Computed values

* AgCu2Al (P4mm), neutral Cu vacancy (8-fold site), 32-atom cell, from the pure elements: DFT-HSE06 (remark: doubtful: it includes the strain energy of another functional's geometry) formation energy 0.77 eV
* GeSi4O10 (Cm), F substituting for O (site 3 of 7), 1 in 20: DFT-r2SCAN net spin moment of the cell 1 μB, largest spin moment on one atom 0.182 μB